First-principles data

When interstitial F in HfZrO4 (P21) (an ordered alloy) is calculated with r²SCAN (remark: the guest may have taken a host atom's site; this charge state isn't settled), the net atomic charge of F from Bader analysis, defect charge state +3 is -0.81 e. We ran r2SCAN ΔSCF on r2SCAN+rVV10 geometries on an O atom (bonded to C, and to Hf of the surface) of intact adsorbed acetic acid on (-111) face of monoclinic-phase HfO2 hydroxylated to 2.3 terminal and 2.3 bridging OH nm⁻² with 2.3 coadsorbed H2O nm⁻² (coverage 0.76 × 10¹⁴ cm⁻²) (remark: not checked against measurements; at best metastable, as a reacted form is lower) and found that its chemical shift ΔEb of the oxygen 1s binding energy relative to oxygen bonded to carbon in AcOH vapour is -0.74 eV, its initial-state component of the O 1s binding energy shift with respect to O bound to C in gaseous AcOH is 0.95 eV and its core-hole screening part of the O 1s CLS relative to O bonded to C in an isolated AcOH molecule is -1.69 eV. We ran r2SCAN+rVV10 on layered hexagonal (held flat) AlN with Mg on 4.17% of the cation sites and Ge on 4.17% of the cation sites (stress-free, one quasi-random Al44Mg2Ge2N48 cell) and found that its effective coordination number of N is 4.7 and its average bond distance of N to its bonded neighbors is 1.949 Å. We ran rev-vdW-DF2 on dissociation of adsorbed Ir(CH2CH)(acac) into adsorbed Ir(CH2CH) and adsorbed acetylacetonate on the (100) surface of Ir (acac: acetylacetonate) (remark: this method puts whole depositions too far uphill) and found that its surface reaction energy ΔE, each adsorbate in its own cell is 0.05 eV.